First-principles data

DD-PBE0 on HSE06 geometries gives Si substituting for Hf adjacent to Si substituting for Hf in m-hafnium oxide (charge -1, spin 1/2, about C1 symmetry, nucleus: O with 1 Si at 1.67 Å and 2 Hf at 2.12 to 2.19 Å, 1.67 Å from the atom with the most spin) (remark: this charge is never the stable one) an isotropic ¹⁷O HFCC of -52.4 MHz, an anisotropic part b of the ¹⁷O hyperfine interaction (A∥ = a_iso + 2b) of -7.65 MHz, a ¹⁷O quadrupole coupling constant of -3.49 MHz and an atomic spin population (Voronoi partitioning) of 0.046 electrons.
DD-PBE0 on HSE06 geometries predicts that F substituting for O adjacent to Ti substituting for Hf in HZO (HfZrO₄) [Pc, #7] (polar orthorhombic phase, Hf and Zr in alternate (001) planes, charge +2, spin 1/2, on the O site with 1 Hf and 2 Zr at a mean 2.11 Å, about C1 symmetry, nucleus: O with 2 Hf at 2.02 to 2.20 Å and 1 Zr at 2.15 Å, 4.99 Å from the atom with the most spin) has an isotropic ¹⁷O HFCC of -2.77 MHz, an anisotropic part b of the ¹⁷O hyperfine interaction (A∥ = a_iso + 2b) of -2.99 MHz, a ¹⁷O quadrupole coupling constant of 1.65 MHz and an atomic spin population (Voronoi partitioning) of 0.017 electrons.
r2SCAN on HSE06 geometries gives Sc on Zr's site in monoclinic ZrO2 [P21/c] (charge +1, spin 1, about C1 symmetry, nucleus: O with 3 Zr at 2.04 to 2.23 Å, 2.65 Å from the atom with the most spin) (remark: a lower, rearranged state exists; in a test radical the isotropic part was over 25% off the all-electron value) an isotropic ¹⁷O HFCC of -9.43 MHz and an anisotropic part b of the ¹⁷O hyperfine interaction (A∥ = a_iso + 2b) of -7.30 MHz.
PBEsol on HSE06 geometries gives Ca on Al's site next to Si on Al's site in α-Al2O3 [R-3c] (charge +1, spin 1/2, about C1 symmetry, nucleus: O with 4 Al at 1.84 to 1.98 Å, 2.8 Å from the atom with the most spin) an isotropic ¹⁷O HFCC of -2.09 MHz, an anisotropic part b of the ¹⁷O hyperfine interaction (A∥ = a_iso + 2b) of -5.58 MHz, a ¹⁷O quadrupole coupling constant of 1.90 MHz and an atomic spin population (Voronoi partitioning) of 0.034 electrons.
DD-PBE0 on HSE06 geometries predicts that Cd substituting for Ge in argutite (germanium dioxide) (charge -1, spin 1/2, about D2h symmetry, nucleus: O with 2 Ge at 1.83 to 1.85 Å and 1 Cd at 2.07 Å, 2.07 Å from the atom with the most spin, mean of 4 alike) has an isotropic ¹⁷O HFCC of -42.0 MHz, an anisotropic part b of the ¹⁷O hyperfine interaction (A∥ = a_iso + 2b) of -30.9 MHz, a ¹⁷O quadrupole coupling constant of 8.47 MHz and an atomic spin population (Voronoi partitioning) of 0.179 electrons.
DD-PBE0 on HSE06 geometries predicts that Na substituting for Mg adjacent to an O monovacancy in magnesium oxide (MgO) (charge 0, spin 1/2, about C4v symmetry, nucleus: O with 6 Mg at 2.09 to 2.11 Å, 6.33 Å from the atom with the most spin, mean of 4 alike) has an isotropic ¹⁷O HFCC of -1.07 MHz, an anisotropic part b of the ¹⁷O hyperfine interaction (A∥ = a_iso + 2b) of -0.12 MHz, a ¹⁷O quadrupole coupling constant of 0.09 MHz and an atomic spin population (Voronoi partitioning) of 0.001 electrons.